RbCdAlBr6 [P312]; r2SCAN; calculated E_g 3.9 eV
Al3Zn2 [R-3m, #166]; SevenNet-0 (machine-learned potential); shear modulus (VRH average) 11.15 GPa; Hill-averaged Young's modulus 31.56 GPa; C11 86.60 GPa; C12 60.17 GPa; C13 48.98 GPa; C33 72.34 GPa
Mg2Zn3S4Se [R3m]; PET-OMAD-S (machine-learned potential); shear modulus (VRH average) 22.94 GPa; Hill-averaged Young's modulus 61.47 GPa; C11 99.82 GPa; C12 50.77 GPa; C13 39.99 GPa; C33 114.6 GPa
AsCdGePSn [P1, #1]; r2SCAN; density of states within about 0.4 eV of the Fermi energy 0.080 states/eV per atom
C3Ge2Si [P3m1, #156]; GFN1-xTB (tight binding); cell volume per atom 12 Å³ per atom
hexagonal GaInO3 [P63/mmc, #194], (11-20) plane strained biaxially by -0.8%; r2SCAN; strain energy 1.282 meV/atom; average in-plane stress (tensile positive) -2.298 GPa
Cu4Hg [I4/m, #87]; PET-OMAD-S (machine-learned potential); cell volume per atom 13 Å³ per atom
Fe2NbPdTi2 [I4/mmm, #139]; MS2; density of states within about 0.4 eV of the Fermi energy 0.627 states/eV per atom
As2AuK5 [R-3m, #166]; TPSSh; calculated E_g 1.4 eV
Ba3O9Sc4 [R-3, #148]; PBEsol (remark: doubtful); average electron effective mass 0.83 m0
GeNi2SbY [I4mm, #107]; PBEsol (remark: without LO-TO splitting); highest phonon wavenumber at q = 0 (without LO–TO splitting) 275 cm⁻¹
ScW4Zr [F-43m, #216], (111) plane strained biaxially by -0.75%; PBEsol; density of states within about 0.2 eV of the Fermi energy 0.654 states/eV per atom; strain energy 2.268 meV/atom; average in-plane stress (tensile positive) -2.746 GPa